First-principles data

According to r2SCAN, the (001) surface of ZrTiPd [P4/nmm] (10.5 Å film) has a surface energy of 2.4 J/m2.

At the HSE06 level, Ti3Pt2NiAl3 [P-62m] shows a density of states within about 0.4 eV of the Fermi level of 0.384 states/eV per atom, a shear modulus (Hill average) of 79.56 GPa, a Young's modulus (Hill average) of 206.8 GPa, an elastic constant C11 of 291.2 GPa, an elastic constant C12 of 111.5 GPa and an elastic constant C13 of 140.8 GPa.

At the r2SCAN level, NiPt2Zr3 [P21/m, no. 11] shows a formation energy of -0.9 eV/atom.

According to PBEsol, the (10-10) surface of Y6MnAs2 [P-62m] (6.7 Å film) has a magnetic moment of 0.1 μB/atom.

According to HSEsol, LiScAs2O7 [C2] has a calculated widest gap near the Fermi level of 6.050 eV and a calculated gap between filled and empty levels of 6.050 eV.

In experiments on undoped ZnSe (phase not stated), the band gap is 2.8 eV (77 K). At the HSE06 level, the neutral point defect Vac_Se (site 4 of 4) in ZnSe [R3m, no. 160] (periodic cell with 32 atoms) shows a calculated widest gap near the Fermi level of 2.289 eV and a calculated gap between filled and empty levels of 2.289 eV.

According to HISS, CrIr5 [P4/mmm] has a calculated band gap of 0.0 eV.

At the HISS level, Cu4TlS3 [P4/mmm] shows a density of states within about 0.4 eV of the Fermi level of 0.343 states/eV per atom.